Formula  System  Method  Remark  Potential energy (relative to the slab at rest and the projectile far away) [eV]
TiN(111), with a full layer of O in the places of the next N  one impact of a neutral 25 eV Ar atom, normal incidence, b(O) = 0.46 Å and b(Ti) = 1.34 Å, with O 0.9 Å above the top and Ti at it, T_s = 0 K, taken at maximum projectile force  PBEsol on r²SCAN geometries  not checked against measurements; one trajectory, not a mean  9.14